Within HSE06, interstitial H near the interface of amorphous Al2O3 on ZnO(11-20) (on the a-Al₂O₃ side, 2.7 Å from interface 1, bonds: 1 O at charge +1, 2 Al at charge -1) (remark: one site in one model; shallow levels aren't counted) is found to have a stable charge across the gap of ZnO of 1 e.